r2SCAN+rVV10 gives the reaction O-[C4H12NSi]* + WF6 → O-WF5* + [C4H12NSi]F at a full inhibitor layer of bis(dimethylamino)dimethylsilane (bound by SiMe2(NMe2)2 + H* → SiC4H12N* + C2H7N; 2.1 per nm²) on amorphous SiO2 with 4.1 OH per nm² (1.45 nm² cell) (remark: one patch of a glass that a learned potential made; the slab has a lower form) a reacting Si-F distance at the transition state of 2.06 Å, a reacting W-O distance at the transition state of 2.11 Å, a reacting Si-O distance at the transition state of 2.05 Å and a reacting W-F distance at the transition state of 1.99 Å.